First-principles data

Compound	Case	Method	Remark	Result
interfacial Si dangling bond with two Si and one Ge neighbours at SiO₂ on Si₀.₇₅Ge₀.₂₅(110) coherently strained to Si	0.8 Å into the Si0.75Ge0.25 from interface 2, total charge +1, reaction: Si-H + H on an anion → bare Si + H2	HISS + transition-state theory with a kT/h prefactor	one path at one site in one model; the H2 is bound to the site; the reactants have a lower arrangement; the same calculation in HSE06 missed its lab check	log10 of the zero-point-corrected forward rate per second (at 125 °C) 6.4; log10 of the zero-point-corrected forward rate per second (at 400 °C) 9.3
an O vacancy near the interface of amorphous HfO2 on amorphous SiO2 (model 2)	5.4 Å into the amorphous HfO2 from interface 1, total charge 0, reaction: among the atoms of the O vacancy + H2, a step that breaks Hf-H, Hf-H, Hf-H and Hf-O and forms Hf-H, Hf-H, Hf-O, Hf-H and Hf-O	RPBE + transition-state theory with a kT/h prefactor	one path at one site in one model; a more direct path may be much lower; not checked against measurements	log10 of the zero-point-corrected forward rate per second (at 125 °C) 0.4; log10 of the zero-point-corrected forward rate per second (at 400 °C) 5.7; log10 of the zero-point-corrected reverse rate per second (at 125 °C) 0.9; log10 of the zero-point-corrected reverse rate per second (at 400 °C) 6.0
intact Si–O bond close to the SiO₂/polar-face Al₀.₂₅Ga₀.₇₅N interface	1.6 Å into the amorphous SiO2 from interface 1, the metal face, (0001), of Al0.25Ga0.75N against SiO2, total charge 0, reaction: Si-O + H2O → Si-OH + H-O	HSE06 + transition-state theory with a kT/h prefactor	one path at one site in one model; the molecule starts bonded to another atom; may include a change elsewhere in the stack; not checked against measurements	log10 of the zero-point-corrected forward rate per second (at 125 °C) -12.1; log10 of the zero-point-corrected forward rate per second (at 400 °C) -1.6